## fcc Au
PW91 results
elastic modulus C44: 25.82 GPa
experiment: C44 42.1 GPa (cubic, single crystal)

## Sn2CGe (P-4m2)
PET-OMAD-S (machine-learned potential) results
elastic modulus C44: 40.67 GPa

## face-centered cubic Pd
LAK results
elastic modulus C44: 44.10 GPa
Poisson's ratio (Voigt–Reuss–Hill average): 0.411
longitudinal wave speed cL in a polycrystal: 3.889 km s⁻¹
isotropic aggregate VS: 1.510 km s⁻¹
θD from elastic constants: 200.8 K
experiment: C44 71.7 GPa (fcc, 298 K), Poisson's ratio 0.39 (fcc, 298 K, annealed), longitudinal speed of sound 4540 m/s (fcc, 293 K), transverse speed of sound 2.005 km/s (cubic, 0 K), Debye temperature 275 K (fcc, calorimetric, approximate)

## YTi2Si2 (P-3m1)
PET-OMat-S (machine-learned potential) results
elastic modulus C44: 47.77 GPa